Calculated properties

Zn$_{3}$Cd in R$\bar{3}$m, fixed Zn$_{3}$In cell by PBEsol => density of states within about 0.2 eV of the Fermi level 0.340 states/eV per atom, Drude plasma energy (mean over directions) 10.14 eV, Drude plasma energy (in the basal plane) 10.63 eV, Drude plasma energy (along c) 9.096 eV, resistivity times mean free path, ρλ (mean over directions) 7.143 10⁻¹⁶ Ω m², resistivity times mean free path, ρλ (in the basal plane) 6.564 10⁻¹⁶ Ω m²